Calculated properties

Cleavage fracture on a (0001) plane decorated with Mg_Co substitutional defects in Co (#194) (1 Mg per 4 primitive in-plane unit cells (planar density 4.78 × 10¹⁴ cm⁻²), electrically neutral cell, fracture plane between layers initially 1.98 Å apart) was studied in r2SCAN on rescaled PBEsol geometries (remark: the same calculation in PBEsol missed its lab check), where its change in relaxed work of separation per Mg atom (bulk-to-surface segregation energy, negative if embrittling) equals -1.57 eV and its relative change in relaxed work of separation with respect to the pure crystal equals -27.1 %.

Cleavage through a sheet of Mg on Al sites in the (10-10) plane of AlN (P63mc) (wurtzite structure, 1.62 Mg per nm² or 1 per 4 primitive cells of the plane, neutral cell, cut between atomic planes 1.79 Å apart, with Al and N outermost on both sides) was studied in r2SCAN (remark: not checked against measurements; may depend on the slab's thickness), where its change in relaxed work of separation per Mg atom (bulk-to-surface segregation energy, negative if embrittling) equals -1.80 eV, its relative change in relaxed work of separation with respect to the pure crystal equals -9.6 % and its relaxed W_sep (total for the two surfaces) equals 4.38 J/m^2.